Computed values

* amorphous In-Ga-Zn-O (In:Ga:Zn = 1:3:2), O atom (bonded to 1 In and 2 Zn; 4.00 Å from the defect) at interstitial H (charge +1; as a hydroxyl; nearest metals Ga at 2.5 Å, In at 2.6 Å, Zn at 2.7 Å, Ga at 2.9 Å and Ga at 3.3 Å): DFT (r2SCAN) (remark: such values missed their lab check; a learned potential made the glass) NQCC C_Q for ¹⁷O 4.46 MHz, quadrupolar asymmetry parameter ηQ 0.27
* amorphous In-Ga-Zn oxide (In:Ga:Zn = 4:2:3), O atom (bonded to 1 In, 1 Ga and 1 Zn at 1.81 to 2.10 Å), defect-free, quenched sample 1: LAK on r2SCAN geometries (remark: such values missed their lab check; a learned potential made the glass) NQCC C_Q for ¹⁷O 6.29 MHz
* amorphous In-Ga-Zn oxide (In:Ga:Zn = 1:2:1), O atom (neighbours Ga at 1.93 Å (which has 4 O), In at 2.18 Å (5 O), In at 2.24 Å (6 O), In at 2.24 Å (5 O); 2.46 Å from the defect) at an O vacancy holding one H (charge +1; as H on metal; the missing O was bonded to 1 In, 2 Ga and 1 Zn; nearest metals Ga at 1.8 Å, In at 2.0 Å, Ga at 2.5 Å, Zn at 2.6 Å and Ga at 3.7 Å): HSE06 on r2SCAN geometries (remark: such values missed their lab check; a learned potential made the glass; the sign means little, as η is near 1) NQCC C_Q for ¹⁷O 1.72 MHz, quadrupolar asymmetry parameter ηQ 0.89
* amorphous In-Ga-Zn oxide (In:Ga:Zn = 1:1:2), O atom (bonded to 1 In, 1 Ga and 2 Zn; 3.72 Å from the defect) at interstitial H (charge +1; as a hydroxyl; nearest metals Ga at 2.4 Å, Zn at 2.5 Å, Ga at 3.2 Å, In at 3.3 Å and In at 3.6 Å): HSE06 on r2SCAN geometries (remark: such values missed their lab check; a learned potential made the glass) NQCC C_Q for ¹⁷O -3.10 MHz
* InGaZnO4 in a low-density amorphous state at 5.53 g/cm³, O atom (bonded to 1 Ga and 3 Zn; to 1 Ga and 2 Zn without the defect; 2.78 Å from the defect) at an O vacancy (charge +2; the missing O was bonded to 1 In and 3 Zn; nearest metals Zn at 2.1 Å, In at 2.2 Å, Zn at 2.7 Å, Zn at 2.8 Å and Ga at 3.3 Å): HSE06 on r2SCAN geometries (remark: such values missed their lab check; a learned potential made the glass) NQCC C_Q for ¹⁷O 2.65 MHz
* amorphous In-Ga-Zn-O (In:Ga:Zn = 2:1:3), O atom (bonded to 2 In and 1 Zn; 2.67 Å from the defect) at interstitial H (charge -1; as a hydroxyl; nearest metals In at 2.5 Å, Zn at 2.7 Å, In at 2.8 Å, In at 2.8 Å and In at 3.1 Å): HSE06 on r2SCAN geometries (remark: such values missed their lab check; a learned potential made the glass; it may ionize in a larger cell; metals trap two of the electrons, and in HSE06 such forms are almost never as stable as charge +1; includes a lasting rearrangement of the glass) NQCC C_Q for ¹⁷O 5.58 MHz
* In2O3 in the amorphous state, O atom (bonded to 3 In; 3.28 Å from the defect) at an O vacancy (charge +2; the missing O was bonded to 4 In; nearest metals In at 2.2 Å, In at 2.3 Å, In at 2.3 Å, In at 2.7 Å and In at 3.6 Å): HSE06 on r2SCAN geometries (remark: such values missed their lab check; a learned potential made the glass; includes a lasting rearrangement of the glass) NQCC C_Q for ¹⁷O 5.34 MHz
* amorphous In-Ga-Zn oxide (In:Ga:Zn = 2:1:2), O atom (bonded to 2 In and 1 Zn; to 3 In and 1 Zn without the defect; 2.79 Å from the defect) at an O vacancy (charge 0; the missing O was bonded to 3 In and 1 Ga; nearest metals Ga at 1.8 Å, In at 2.0 Å, In at 2.4 Å, In at 2.5 Å and Ga at 3.5 Å): LAK on r2SCAN geometries (remark: such values missed their lab check; a learned potential made the glass) NQCC C_Q for ¹⁷O 3.74 MHz
* amorphous In-Ga-Zn-O (In:Ga:Zn = 2:2:1), O atom (bonded to 1 In, 1 Ga and 1 Zn at 1.84 to 2.05 Å) (the higher in coupling of 2 such), melt-quench model no. 6, without defects: DFT (r2SCAN) (remark: such values missed their lab check; a learned potential made the glass) NQCC C_Q for ¹⁷O 5.44 MHz, quadrupolar asymmetry parameter ηQ 0.54
* amorphous InGaO_x (In/Ga = 3/1), O atom (bonded to 4 In at 2.08 to 2.28 Å), melt-quench model no. 1, without defects: DFT (r2SCAN) (remark: such values missed their lab check; a learned potential made the glass) NQCC C_Q for ¹⁷O 1.62 MHz, quadrupolar asymmetry parameter ηQ 0.63
* amorphous In-Ga oxide (In:Ga = 1:5), O atom (bonded to 2 In and 2 Ga; 3.72 Å from the defect) at interstitial H (charge -1; as a hydroxyl; nearest metals Ga at 2.3 Å, Ga at 2.4 Å, In at 2.6 Å, Ga at 2.8 Å and Ga at 3.0 Å): LAK on r2SCAN geometries (remark: such values missed their lab check; a learned potential made the glass; metals trap two of the electrons, and in HSE06 such forms are almost never as stable as charge +1) NQCC C_Q for ¹⁷O 1.28 MHz
* amorphous InGaO_x (In/Ga = 1/1), O atom (bonded to 2 In and 1 Ga; 3.68 Å from the defect) at interstitial H (charge +1; as a hydroxyl; nearest metals In at 2.7 Å, In at 2.7 Å, In at 2.7 Å, Ga at 3.0 Å and In at 3.3 Å): LAK on r2SCAN geometries (remark: such values missed their lab check; a learned potential made the glass) NQCC C_Q for ¹⁷O 4.09 MHz